First-principles data

PET-OMat-S (machine-learned potential) run on CoRu2Ag (P4/mmm) finished: elastic constant C44 = 93.19 GPa, Poisson's ratio (Hill average) = 0.332, longitudinal speed of sound in a polycrystal = 4.981 km/s, transverse speed of sound in a polycrystal = 2.500 km/s, elastic Debye temperature = 346.6 K
DFT-r2SCAN run on hexagonal americium triiodide (P6₃/m) (remark: doubtful) finished: elastic constant C44 = 14.66 GPa
MACE-MPA-0 (machine-learned potential) run on tetragonal Zn₄O₃Se (I4̄2m), on the lattice of Zn4O3S finished: elastic constant C44 = 46.06 GPa, Poisson's ratio (Hill average) = 0.388, longitudinal speed of sound in a polycrystal = 5.402 km/s, transverse speed of sound in a polycrystal = 2.314 km/s, elastic Debye temperature = 324.0 K
MACE-MPA-0 (machine-learned potential) run on HfFeSi (P4/nmm) finished: elastic constant C44 = 61.95 GPa, Poisson's ratio (Hill average) = 0.315, longitudinal speed of sound in a polycrystal = 4.938 km/s, transverse speed of sound in a polycrystal = 2.566 km/s, elastic Debye temperature = 346.9 K
MACE-MPA-0 (machine-learned potential) run on trigonal CsGaCdCl₆ (P312) finished: elastic constant C44 = 5.07 GPa, Poisson's ratio (Hill average) = 0.314, longitudinal speed of sound in a polycrystal = 2.836 km/s, transverse speed of sound in a polycrystal = 1.477 km/s, elastic Debye temperature = 152.1 K
MACE-MPA-0 (machine-learned potential) run on ZrMoN2 (P4/mmm) finished: elastic constant C44 = 57.44 GPa, Poisson's ratio (Hill average) = 0.354, longitudinal speed of sound in a polycrystal = 7.154 km/s, transverse speed of sound in a polycrystal = 3.399 km/s, elastic Debye temperature = 507.2 K
SevenNet-0 (machine-learned potential) run on rhombohedral CaLaPTe (R3m) finished: elastic constant C44 = 29.61 GPa, Poisson's ratio (Hill average) = 0.292, longitudinal speed of sound in a polycrystal = 4.282 km/s, transverse speed of sound in a polycrystal = 2.322 km/s, elastic Debye temperature = 247.9 K
DFT-HSE06 run on cubic TiTaMoCo (F4̄3m) finished: elastic constant C44 = 86.68 GPa, Poisson's ratio (Hill average) = 0.283, longitudinal speed of sound in a polycrystal = 5.787 km/s, transverse speed of sound in a polycrystal = 3.184 km/s, elastic Debye temperature = 431.1 K